DFT-r2SCAN run on YAc3O6 (R-3) finished: mean Bader basin volume (Y) = 12.9 Å³, mean Bader basin volume (Ac) = 23.6 Å³, mean Bader basin volume (O) = 17.8 Å³
DFT-r2SCAN run on monoclinic Cu2PdTe2Se (#12) finished: mean Bader basin volume (Cu) = 14.4 Å³, mean Bader basin volume (Pd) = 17.7 Å³, mean Bader basin volume (Te) = 32.2 Å³, mean Bader basin volume (Se) = 27.3 Å³
DFT-r2SCAN run on rhombohedral K2PbTeO6 (#146) finished: mean Bader basin volume (K) = 19.2 Å³, mean Bader basin volume (Pb) = 14.8 Å³, mean Bader basin volume (Te) = 9.0 Å³, mean Bader basin volume (O) = 16.4 Å³
DFT-r2SCAN run on trigonal Hf2ZrC3 (#164) finished: mean Bader basin volume (Hf) = 11.2 Å³, mean Bader basin volume (Zr) = 11.3 Å³, mean Bader basin volume (C) = 14.1 Å³
DFT-r2SCAN run on monoclinic CoPdSb4 (#10) finished: mean Bader basin volume (Co) = 13.6 Å³, mean Bader basin volume (Pd) = 19.7 Å³, mean Bader basin volume (Sb) = 24.6 Å³
DFT-r2SCAN run on LaCo6Sn4 (P-6m2) finished: mean Bader basin volume (La) = 22.1 Å³, mean Bader basin volume (Co) = 14.5 Å³, mean Bader basin volume (Sn) = 21.3 Å³
DFT-r2SCAN run on orthorhombic CaTi2O2(PO4)2 (#43) finished: mean Bader basin volume (Ca) = 12.5 Å³, mean Bader basin volume (Ti) = 7.1 Å³, mean Bader basin volume (P) = 2.7 Å³, mean Bader basin volume (O) = 13.8 Å³
DFT-r2SCAN run on tetragonal SrZrO3 (#99) finished: mean Bader basin volume (Sr) = 17.6 Å³, mean Bader basin volume (Zr) = 9.7 Å³, mean Bader basin volume (O) = 14.8 Å³
r2SCAN+U run on rhombohedral Ag6NiF12 (#148) finished: mean Bader basin volume (Ag) = 16.9 Å³, mean Bader basin volume (Ni) = 8.4 Å³, mean Bader basin volume (F) = 13.2 Å³
r2SCAN+rVV10 run on BaYBr4 (C2/c) finished: mean Bader basin volume (Ba) = 27.2 Å³, mean Bader basin volume (Y) = 16.8 Å³, mean Bader basin volume (Br) = 35.5 Å³
DFT-r2SCAN run on Fe2Co (P-3m1) finished: mean Bader basin volume (Fe) = 11.2 Å³, mean Bader basin volume (Co) = 11.9 Å³
DFT-r2SCAN run on cubic NbCrRuZn (#216) finished: mean Bader basin volume (Nb) = 14.3 Å³, mean Bader basin volume (Cr) = 12.2 Å³, mean Bader basin volume (Ru) = 19.1 Å³, mean Bader basin volume (Zn) = 12.8 Å³